DFT results

The (010) surface of C54 TiGe2 (Fddd) (4.3 Å film) was studied in DFT (PBEsol), where its mean distance to the nearest neighbour equals 2.601 Å, its distance between the film's outermost nuclei equals 3.400 Å and its shortest distance between two atoms equals 2.578 Å.
A Ga-for-Si substitution (Ga_Si) in WTiSi2 (#187) (dopant: Ga, 12.5%) was studied in r2SCAN meta-GGA, where its density of states within about 0.4 eV of the Fermi level equals 0.508 states/eV per atom.
Ge substituting for Sc in ScGa2AlN4 (P-42m) (1 in 4) was studied in WC (remark: doubtful: it includes the strain energy of another functional's geometry), where its substitution energy equals 3.59 eV.
Within HSEsol, ordered Ge0.5Si0.5O2 (#65) is found to have a calculated widest gap near the Fermi level of 4.902 eV and a calculated gap between filled and empty levels of 4.902 eV.
SnPbSi4C5Ge (#6) was studied in PET-MAD-S 1.6 (machine-learned potential), where its volume equals 14.0 Å³/atom.
Within DFT (PBEsol), In2AlGaS6 (R3) is found to have a mean electron mass of 0.11 m_e.
Within AM05, β-Si3N4 is found to have a calculated widest gap near the Fermi level of 4.294 eV and a calculated gap between filled and empty levels of 4.294 eV. Experimentally, Si3N4 (amorphous) has a band gap of 5.0 eV (approximate value).
Within PBE+D3(BJ), a nanosheet of ZrSeTe (#156) (2 layers thick) is found to have a density of states within about 0.2 eV of the Fermi level of 0.256 states/eV per atom.